First-principles data

| Crystal | Symmetry | Theory | Vibrational Helmholtz energy A_vib at 50 K [meV per atom] | Vibrational Helmholtz energy A_vib at 100 K [meV per atom] | Vibrational Helmholtz energy A_vib at 200 K [meV per atom] | Vibrational Helmholtz energy A_vib at 298 K [meV per atom] | Vibrational Helmholtz energy A_vib at 600 K [meV per atom] | Vibrational Helmholtz energy A_vib at 1000 K [meV per atom] |
|---|---|---|---|---|---|---|---|---|
| Ba2SrUO6 (barium strontium uranium oxide) | P21/c | r²SCAN | 46 | 43 | 27 | 2 | -114 | -325 |
| KCuNpS3 (potassium copper neptunium sulfide) | Cmcm | r²SCAN | 31 | 27 | 8 | -23 | -158 | -397 |
| GeAsP | C2 | r2SCAN+rVV10 | 39 | 36 | 20 | -6 | -127 | -347 |
| intermetallic Cr2Al | I4/mmm | r²SCAN | 48 | 47 | 37 | 19 | -78 | -265 |
| La3BO3N2 | Pnma | r²SCAN | 67 | 65 | 54 | 35 | -60 | -240 |
| Na3FeF6 | P21/c | r2SCAN+U | 46 | 44 | 30 | 8 | -101 | -304 |
| titanium monosilicide | Cmcm | r²SCAN | 55 | 54 | 46 | 30 | -59 | -235 |
| Cr2VSe4 | C2/m | r²SCAN | 33 | 30 | 14 | -14 | -140 | -367 |